Calculated properties

MgP4 (P21/c) (at 10 GPa) was studied in r²SCAN (remark: without LO-TO splitting), where its top zone-centre optical mode equals 526 cm⁻¹.
AgSn (P21/m) was studied in HSE06 (remark: without LO-TO splitting), where its top zone-centre optical mode equals 142 cm⁻¹.
Within HSE06, Li2Mg2TlGaO6 (C2) (remark: without LO-TO splitting) is found to have a top zone-centre optical mode of 611 cm⁻¹.
Pd3TeS2Se3 (P3m1) was studied in rVV10 (remark: without LO-TO splitting), where its top zone-centre optical mode equals 266 cm⁻¹.
RbCa2Cl5 (Immm) (shear strain of +2.4% between the [010] and [100] directions) was studied in LDA (remark: without LO-TO splitting), where its top zone-centre optical mode equals 283 cm⁻¹.
GaSbNP (P3m1) was studied in HSE06 (remark: without LO-TO splitting), where its top zone-centre optical mode equals 596 cm⁻¹.
Na2LiSb (F-43m) was studied in PBEsol (remark: doubtful; without LO-TO splitting), where its top zone-centre optical mode equals 258 cm⁻¹.
BaLa2Co (R3m) was studied in HSE12s (remark: without LO-TO splitting), where its top zone-centre optical mode equals 148 cm⁻¹.
Within r²SCAN, Ni3Pd (I4/mmm) (remark: without LO-TO splitting) is found to have a top zone-centre optical mode of 271 cm⁻¹.
Within PBEsol, SrCaAl2Si2O8F2 (C2) (-2.25% biaxial strain in the (010) plane, other dimensions held) (remark: without LO-TO splitting) is found to have a top zone-centre optical mode of 972 cm⁻¹.
Within B3LYP, Sr4SiGeO8 (F222) (remark: without LO-TO splitting) is found to have a top zone-centre optical mode of 869 cm⁻¹.
MgCu2SiTe3Se (Cm) was studied in HSE06 (remark: without LO-TO splitting), where its top zone-centre optical mode equals 386 cm⁻¹.
RbLiZnF6 (P312) (lattice parameters set to RbLiHgF6 values) was studied in WC (remark: without LO-TO splitting), where its top zone-centre optical mode equals 405 cm⁻¹.
InGa4N4Sb (R3m) was studied in PET-OMAD-S (machine-learned potential) (remark: without LO-TO splitting), where its top zone-centre optical mode equals 665 cm⁻¹.
CdGe3C2 (P3m1) (at 5 GPa) was studied in LDA (remark: without LO-TO splitting), where its top zone-centre optical mode equals 762 cm⁻¹.
Within r²SCAN, FePt2 (Immm) (remark: without LO-TO splitting) is found to have a top zone-centre optical mode of 216 cm⁻¹.
keutschite (AgCu2AsS4) was studied in r²SCAN (remark: without LO-TO splitting), where its top zone-centre optical mode equals 345 cm⁻¹.
Within r²SCAN, Bi2In2S5O (P1) (remark: without LO-TO splitting) is found to have a top zone-centre optical mode of 470 cm⁻¹.
Within PBEsol, GaAl2B2Sb5 (R3m) (-1.5% [0001] uniaxial strain) (remark: without LO-TO splitting) is found to have a top zone-centre optical mode of 577 cm⁻¹.
Within r²SCAN, K2CdGeCl6 (R3) (remark: without LO-TO splitting) is found to have a top zone-centre optical mode of 268 cm⁻¹.
SnHg3Se2Te2 (Fmm2) was studied in PBEsol (remark: without LO-TO splitting), where its top zone-centre optical mode equals 137 cm⁻¹.
VBiO5 (C2/c) was studied in r²SCAN (remark: without LO-TO splitting), where its top zone-centre optical mode equals 901 cm⁻¹.
KRhF6 (R-3) (P = 5 GPa) was studied in HSE06 (remark: without LO-TO splitting), where its top zone-centre optical mode equals 673 cm⁻¹.
Cd2Zn3S2Se3 (R3m) (under biaxial strain of +2% in the (11-20) plane, other dimensions fixed) was studied in PBEsol (remark: without LO-TO splitting), where its top zone-centre optical mode equals 304 cm⁻¹.
WTlOBr4 (C2/m) ((100) in-plane biaxial strain of -0.8%) was studied in r2SCAN+rVV10 (remark: without LO-TO splitting), where its top zone-centre optical mode equals 517 cm⁻¹.
TlGaSSe (P63mc) was studied in vdW-DF3-opt2 (remark: without LO-TO splitting), where its top zone-centre optical mode equals 283 cm⁻¹.
Within r²SCAN, Hg2InAlI4 (P1) ((001) in-plane biaxial strain of +1.5%) (remark: without LO-TO splitting) is found to have a top zone-centre optical mode of 333 cm⁻¹.
In3PAsN (Imm2) was studied in PET-MAD-S 1.6 (machine-learned potential) (remark: without LO-TO splitting), where its top zone-centre optical mode equals 419 cm⁻¹.
Mn3Rh (Pm-3m) (under biaxial strain of +2.25% in the (001) plane, other dimensions fixed) was studied in PBEsol (remark: doubtful: the cells may be in different spin or electronic states, so their differences needn't come from the stated change; without LO-TO splitting), where its top zone-centre optical mode equals 275 cm⁻¹.
Ni5AuSn6 (R-3) ((0001) in-plane biaxial strain of -0.75%) was studied in SevenNet-l3i5 (machine-learned potential) (remark: without LO-TO splitting), where its top zone-centre optical mode equals 234 cm⁻¹.
CdSn4Se5 (I4/m) was studied in PET-MAD-S 1.6 (machine-learned potential) (remark: without LO-TO splitting), where its top zone-centre optical mode equals 142 cm⁻¹.
Within r²SCAN, Rh3Ag2Sb (P-3m1) (remark: without LO-TO splitting) is found to have a top zone-centre optical mode of 210 cm⁻¹.